DFT results

At the DFT (r2SCAN) level, the (10-12) CaCd2As2 surface in P-3m1 shows a specific surface energy of 0.65 J/m2.